the reaction N2H4* → NH2NH* + H* on Mo(110) precovered with 4.5 N(CH3)2 per nm², 1.12 nm² cell | rev-vdW-DF2 (remark: the layer rearranges into a higher form than its reference, and a lower one may exist) | N-H distance in the transition state (breaking bond): 1.38 Å | magnitude of the transition state's imaginary frequency (rigid slab): 1301 cm-1 | net Bader charge on the adsorbate in the transition state: -0.43 e | zero-point correction to the forward barrier: -0.19 eV
N2H4* → NH2NH* + H* on Ru(10-15) with 2.2 trimethylenemethane units per nm² preadsorbed, 1.35 nm² cell, tmm: trimethylenemethane | rev-vdW-DF2 (remark: the layer has a lower arrangement that the search missed; counts from the reactant's rearranged layer; the search may have missed a lower arrangement of the layer) | N-H distance in the transition state (breaking bond): 1.51 Å | magnitude of the transition state's imaginary frequency (rigid slab): 1138 cm-1 | net Bader charge on the adsorbate in the transition state: -0.18 e | zero-point correction to the forward barrier: -0.24 eV